crystal, system, functional, remark, optical effective mass of the conduction electrons [m₀], bare free-carrier plasmon energy [eV]
"As-doped 4H-SiC (P6₃mc, 1.56% of C sites substituted, 7.6×10²⁰ cm⁻³)", "periodically repeated neutral dopants, h site coordinated by 4 Si, r2SCAN lattice constants of the pristine host, site symmetry 3m, no SOC", LAK on r2SCAN geometries, "the same calculation in HSE06 missed its lab check; another form is close in energy, and other methods may prefer it", 0.434, 1.55